First-principles data

Ba2Ca2P2O in I4/mmm / SCAN / mean atomic volume: 25.7 Å³ per atom
TlGaSSe in C2/m / SCAN+rVV10 / mean atomic volume: 24.9 Å³ per atom
Al4As3Sb in Pmm2, 3 GPa / DFT-PBEsol / mean atomic volume: 23.4 Å³ per atom
Zr3MoRh2 in P4/mmm / DFT (r2SCAN) / mean atomic volume: 18.0 Å³ per atom
Ge8SiC in Imm2, -2.4% isotropic strain within the (001) plane / vdW-DF-C09 / mean atomic volume: 20.1 Å³ per atom
HfZrVNi in P4mm / DFT (r2SCAN) / mean atomic volume: 17.3 Å³ per atom
LaRu2AsP in I4mm / rev-vdW-DF2 / mean atomic volume: 18.4 Å³ per atom
Hg2SeTe in I-42d / PET-OMat-S+D3(BJ) (machine-learned potential) / mean atomic volume: 32.3 Å³ per atom
MgPtSi in P4/nmm / DFT-PBEsol / mean atomic volume: 16.9 Å³ per atom
BaO (barium monoxide) in P63/mmc, B4-type starting model / PET-OMAD-S (machine-learned potential) / mean atomic volume: 24.4 Å³ per atom
Cd2HgSe3 in Cc, +1.5% isotropic strain within the (001) plane / optPBE-vdW / mean atomic volume: 31.0 Å³ per atom
SrHfIrAl in F-43m / PET-MAD-S 1.6 (machine-learned potential) / mean atomic volume: 19.1 Å³ per atom